Simulation summary

Formula & Space group & Case & Functional & Remark & Result \\
\hline
In3AlAsSb3 & Amm2, No. 38 & Ge replacing As (Ge_As), 1 in 4 & PBEsol & - & calculated electronic gap between occupied and empty levels 0.000 eV \\
Sb2STe2 & R-3m, No. 166 & Cd replacing Sb (Cd_Sb), 1 in 14 & rVV10 & - & ΔE_sub 0.07 eV \\
Ni3GeSe4 & I-42m & neutral Ni vacancy (site 2 of 2), 32-atom cell, from the pure elements & HSE06 & doubtful: it includes the strain energy of another functional's geometry & formation energy E_f 0.52 eV \\
Mg2Pb4S5Se & Pmm2, No. 25 & - & HSE06 & - & calculated widest DOS gap near the Fermi level E_F 1.085 eV; calculated electronic gap between occupied and empty levels 1.085 eV \\